DFT results

At the PBE level, Bi2O2Se (space group I4/mmm, #139) (sheared by +1.5% between the [100] and [001] axes) shows an energy relative to the unstrained cell of 0.133 meV/atom and a shear stress of 0.153 GPa.
At the PBEsol level, Fe3NiO4 (space group Pmmm, #47) shows a net moment of 1.7 μB per atom.